[PET-OMat-S (machine-learned potential)] ZrPdSi2 (space group P4/mmm) (remark: without LO-TO splitting): highest phonon wavenumber at q = 0 (without LO–TO splitting) = 331 1/cm
[DFT-r2SCAN] SnSi2O6 (space group C2, No. 5): average volume per atom = 14.0 Å^3/atom
[rVV10] Al2B2N3As (space group Pmm2, No. 25): wavenumber of the lowest-lying optical phonon at the Brillouin zone centre (negative if imaginary) = 30.04 1/cm
[GFN1-xTB (tight binding)] ordered W0.25Mo0.75SSe (space group Pm, No. 6), -1% biaxial strain in the (001) plane (remark: doubtful: it relaxed to a cell whose proportions differ from the given one's by over 8%): average volume per atom = 18.3 Å^3/atom
[DFT (LDA)] ordered Rb0.25Cs0.75Br0.25I0.25Cl0.5 (space group P4/mmm, No. 123): electron effective mass = 0.35 m_e
[r2SCAN+D4] β-silicon nitride, +1.6% biaxial strain in the (11-20) plane: strain energy = 8.216 meV/atom, direction-averaged in-plane stress σip (positive for tension) = 7.835 GPa
[PET-MAD-S 1.6 (machine-learned potential)] Ga2AlN3 (space group Immm, No. 71), -3% uniaxial strain along [100]: average volume per atom = 8.8 Å^3/atom
[DFT-PBE] In2Ge2O5 (space group P-3m1, No. 164), on the lattice of Sc2Ge2O5: calculated Eg^dir = 0.627 eV